DFT results

crystal  symmetry  theory  result
CaPd5Sb3  Cmcm  r2SCAN meta-GGA  per-atom electron population of the occupied Pd(4d) states 9.4; Pd 4d-band center vs. EF (occupied states) -3.27 eV; per-atom electron population of the occupied Sb(5s) states 1.6; Sb 5s-band center vs. EF (occupied states) -10.07 eV; per-atom electron population of the occupied Sb(5p) states 3.6; Sb 5p-band center vs. EF (occupied states) -3.74 eV
SrAg4Au2  Cmmm  r2SCAN meta-GGA  elastic stiffness C11 94.2 GPa; elastic stiffness C12 71.4 GPa; elastic stiffness C13 62.6 GPa; elastic stiffness C22 121 GPa; elastic stiffness C23 74.8 GPa; elastic stiffness C33 94.1 GPa
ZrTaMoIr  F-43m  r2SCAN meta-GGA  ε2^inter(0.5 eV) 47; ε2^inter(0.75 eV) 35; ε2^inter(1 eV) 40; ε2^inter(1.25 eV) 33; ε2^inter(1.5 eV) 30; ε2^inter(2 eV) 28
KLiPaSe3  P21/m  r2SCAN+rVV10  average atomic basin volume of potassium from Bader analysis 22.1 Å^3; average atomic basin volume of lithium from Bader analysis 3.6 Å^3; average atomic basin volume of protactinium from Bader analysis 21.6 Å^3; average atomic basin volume of selenium from Bader analysis 40.1 Å^3
HfTaTe4  P2/m  r2SCAN+rVV10  Te 5p-band center vs. EF (occupied states) -3.16 eV
RhPd2Zn5  I4/mmm  r2SCAN meta-GGA  ΔHf -0.45 eV per atom
La3FeInS7  P63  r2SCAN meta-GGA  effective electron mass in the c direction 2.4 m₀
ZnV2O4  P1  r2SCAN+U  effective hole mass mh parallel to [1−10] 7.7 m₀